Computed values

Y3BeGe2 (Pnma), (101) facet by r²SCAN+rVV10 -> E_vac − EF 2.9 eV
Pd7Cu (Fm-3m), (110) facet by r2SCAN -> E_vac − EF 4.8 eV
Ca2ScO3 (Immm), (112) facet by r²SCAN+rVV10 -> E_vac − EF 3.2 eV
LaNiSi2 (Cmcm), (150) facet, spin polarization neglected by r2SCAN -> E_vac − EF 3.7 eV
Ba2Sr3Pd (Cmcm), (041) facet by PBEsol -> E_vac − EF 2.6 eV
Hf2ZrAlN (Cmcm), (130) facet by r2SCAN -> E_vac − EF 3.9 eV
Sc8ZrN6 (R-3), (0001) facet by r2SCAN -> E_vac − EF 4.5 eV
CaSn2Sb2 (Cmcm), (021) facet by r²SCAN+rVV10 -> E_vac − EF 4.5 eV
V5GaC2 (Immm), (121) surface by r2SCAN -> E_vac − EF 4.2 eV
ErNi2P2 (I4/mmm), (001) facet, spin polarization neglected by r2SCAN -> E_vac − EF 2.9 eV
LiHf3Si3 (C2/m), (001) facet by r2SCAN -> E_vac − EF 3.5 eV
Mg2CdIn5 (Pbam), (010) facet by r2SCAN -> E_vac − EF 3.9 eV
C15 RbBi2, (210) facet by r²SCAN+rVV10 -> E_vac − EF 3.1 eV
SrNi2P4 (Fddd), (001) facet, spin polarization neglected by r2SCAN -> E_vac − EF 3.2 eV
CrSi2-type niobium digermanide, (0001) facet by r2SCAN -> E_vac − EF 4.3 eV
Pd5GeSb (P4/mmm), (100) facet by r2SCAN -> E_vac − EF 4.5 eV
MoCr3 (Cmcm), (001) facet, spin polarization neglected by LDA -> E_vac − EF 5.0 eV
Na2Pd6B (Fm-3m), (111) facet by r2SCAN -> E_vac − EF 4.1 eV
Ti3Ta2B6 (Cmmm), (131) facet by r2SCAN -> E_vac − EF 4.3 eV
Mn4RuGa5 (P4/m), (310) facet by r2SCAN -> E_vac − EF 4.3 eV
V5C2 (P-1), (132) facet by r2SCAN -> E_vac − EF 3.4 eV
Sc3CdN (Pm-3m), (210) facet by r2SCAN -> E_vac − EF 3.0 eV
V2B3 (Cmcm), (170) facet by r2SCAN -> E_vac − EF 4.7 eV
Ag3Al (P63/mmc), (0001) surface by r2SCAN -> E_vac − EF 4.7 eV